First-principles data

TcNi6Ga (P4/mmm) / DFT-r2SCAN / ΔH_f -0.10 eV/atom
TlFeO3 (Pnma, orthorhombic) / r2SCAN+U with spin-orbit coupling / spin canting angle 0.58 degrees / weak ferromagnetic component of the moment per magnetic ion 0.047 Bohr magnetons
Ca2BeWN4 (C2, monoclinic) / r2SCAN+rVV10 / B_0 113 GPa
Li5CuO2S (P4/mmm, tetragonal) / the RPA on the volume (on PBEsol's orbitals) / RPA atomic volume 12.41 Å3/atom